## intermetallic CrGa2 in #123
DFT-r2SCAN results
largest atom-resolved magnetic moment: 2.68 Bohr magnetons
μ_0M: 0.00 T
abs(P(E_F)): 0.00 %
energy of the lowest non-ferromagnetic order relative to the ferromagnetic state: -187 meV per magnetic atom

## Fe4O5 in Cmcm
r2SCAN+U results
largest atom-resolved magnetic moment: 3.96 Bohr magnetons
μ_0M: 0.00 T
energy of the lowest non-ferromagnetic order relative to the ferromagnetic state: -90 meV per magnetic atom

## cesium thallium calcium bromide Cs2TlCaBr6 in #225
r2SCAN+rVV10 results
largest atom-resolved magnetic moment: 0.25 Bohr magnetons
μ_0M: 0.00 T
energy of the lowest non-ferromagnetic order relative to the ferromagnetic state: -14 meV per magnetic atom

## magnesium manganese fluoride Mg2MnF6 in #162
DFT-r2SCAN results
largest atom-resolved magnetic moment: 4.30 Bohr magnetons
μ_0M: 0.00 T
energy of the lowest non-ferromagnetic order relative to the ferromagnetic state: -1 meV per magnetic atom

## Sr3IrN3 in P63/m
DFT-r2SCAN results
largest atom-resolved magnetic moment: 0.17 Bohr magnetons
μ_0M: 0.08 T
abs(P(E_F)): 66 %

## CuCrF6 in R-3
DFT-r2SCAN results
largest atom-resolved magnetic moment: 2.04 Bohr magnetons
μ_0M: 0.13 T
energy of the lowest non-ferromagnetic order relative to the ferromagnetic state: -89 meV per magnetic atom

## nickel tin bromide NiSnBr6 in #163
r2SCAN+rVV10 results
largest atom-resolved magnetic moment: 1.54 Bohr magnetons
μ_0M: 0.00 T
energy of the lowest non-ferromagnetic order relative to the ferromagnetic state: -3 meV per magnetic atom

## GeMoO4 in #65
DFT-HSE06 results
largest atom-resolved magnetic moment: 0.66 Bohr magnetons
μ_0M: 0.00 T